compound & space group & case & theory & remark & result \\
\hline
cubic NiAl (nickel monoaluminide) & Pm-3m, no. 221 & vacancy-mediated migration of yttrium, replacing aluminum, with an aluminum-site vacancy as its partner & r2SCAN meta-GGA & in the lowest pair an atom of Ni has filled the Al vacancy and left its own site empty & QTAIM charge of Y in the ground-state configuration 1.51 e; local magnetic moment on Y in the most stable configuration 0 μ_B; ground-state relaxation volume 6.9 Å3; shortest Y-Ni distance in the lowest-energy state 2.56 Å; shortest Y-Al distance in the lowest-energy state 2.90 Å \\
monoclinic zirconium(IV) oxide & P2$_{1}$/c, no. 14 & germanium dopant on a zirconium site complexed with an yttrium dopant on a zirconium site, charge -1, atom: Y with 7 O at 2.17 to 2.40 Å, part of the defect & r2SCAN meta-GGA & - & QTAIM atomic charge of Y in the ground state 2.24 e \\
cubic yttrium sesquioxide & - & hafnium dopant on an yttrium site complexed with the oxygen self-interstitial, charge +1, on the Y site with 6 O at 2.25 to 2.33 Å, atom: Y with 7 O at 2.24 to 2.51 Å, 2.5 Å from the defect & r2SCAN meta-GGA & - & QTAIM atomic charge of Y in the ground state 2.22 e; shift in the QTAIM atomic charge of Y from its value in the defect-free crystal 0.02 e \\
yttrium interstitial in amorphous Ru$_{80}$P$_{20}$ & - & largest-void insertion with ionic relaxation, mean of the per-site values & r2SCAN meta-GGA & a learned potential made the glass & atoms-in-molecules (AIM) charge on Y at the saddle of the easiest diffusion jump 1.62 e; Bader atomic volume of Y at the saddle point of the lowest-barrier jump 13.1 Å3; magnetic moment of Y at the saddle point of the jump with the lowest migration barrier 0 μ_B; nearest-neighbor distance of Y at the saddle point of the lowest-barrier hop 2.66 Å \\
yttrium interstitial in amorphous Ta$_{39}$Al$_{14}$N$_{47}$ & - & largest-void insertion with ionic relaxation, mean of the per-site values & r2SCAN meta-GGA & a learned potential made the glass & q$_{Bader}$(Y) at the energy minimum 1.85 e; Bader volume of Y at its equilibrium site 13.3 Å3; magnetic moment of Y at rest 0 μ_B; distance from Y to its nearest neighbor at rest 2.31 Å \\